Computed values

Within HSE06, Tl2Zr5Se8Br6 (P-3) is found to have a calculated lowest direct bandgap of 1.10 eV.
Within r²SCAN+rVV10, CsNiBr3 (Pm-3m) is found to have a calculated lowest direct bandgap of 1.19 eV.
Within HSE06, KB5O6(OH)4 (Aea2) is found to have a calculated lowest direct bandgap of 6.80 eV.
Within HSE06, NaMgP (P4/nmm) is found to have a calculated lowest direct bandgap of 2.43 eV.